Simulation summary

r2SCAN meta-GGA gives a Ni2P2Tb(116) slab in I4/mmm (spin polarisation off) a surface energy of 1.29 J m⁻².
HSE06 hybrid DFT gives Li5SbO5 in C2/m a formation energy from the elements of -1.92 eV atom⁻¹.